First-principles data

| Formula | Symmetry | System | Method | Remark | Result | expt. |
|---|---|---|---|---|---|---|
| PdCuSn8 | C222 | - | r²SCAN | - | computed band gap 0.00 eV | - |
| MgS | P63mc | +2% biaxial strain in the (0001) plane, other dimensions held | PBEsol | - | lowest optical phonon at the zone centre (negative if imaginary) 35.95 cm⁻¹; mean electronic relative permittivity 4.140; long-wavelength refractive index (mean over directions) 2.035; birefringence (extraordinary less ordinary index) 0.003 | unstrained MgS (Fm-3m): refractive index 2.268 (at 589 nm, 298 K); unstrained MgS (rock salt, Fm-3m): electronic permittivity 5.1 |
| HfZrTi2O8 | Pm | -1% biaxial strain in the (001) plane | PBE | - | lattice constant a 4.699 Å; lattice constant b 3.098 Å; lattice constant c 9.629 Å; density 5.846 g/cm³; mean distance to the nearest neighbour 2.002 Å; shortest distance from O to its first shell of neighbours 1.947 Å | - |
| CdHgSeTe | R3m | +1% biaxial strain in the (0001) plane | PET-MAD-S 1.6 (machine-learned potential) | - | volume 32.6 Å³/atom | - |
| B2NAs | P-3m1 | - | rev-vdW-DF2 | - | density 4.723 g/cm³; mean distance to the nearest neighbour 1.988 Å; lattice constant a 2.595 Å; lattice constant c 6.663 Å; mean distance from the As site to its 6 nearest neighbours 2.595 Å | - |
| LiMgPt4 | P-6 | - | PW91 | - | volume 15.3 Å³/atom | - |
| FeNi21InSi6 | F-43m | - | PBE | - | lattice constant a 11.14 Å | - |
| AlNbAs2Br2 | - | 2D sheet | LDA | doubtful | ionization energy 5.60 eV | - |